DFT results

According to r²SCAN+rVV10, layered perovskite Rb2MgF4 has an average volume per atom of 16 A^3/atom.

At the r²SCAN level, hexagonal Y2Co2Br in P63/mmc shows an average volume per atom of 22 A^3/atom.

At the r²SCAN level, tetragonal SrAg2O4 in I41/a (species: CO2) shows an exothermicity of the CO2 uptake reaction of 1.28 eV per molecule and a CO2 mass uptake (step 1) of 12.0 %.

According to r²SCAN, Na4Sn3S8 in C2/c has an average volume per atom of 24 A^3/atom.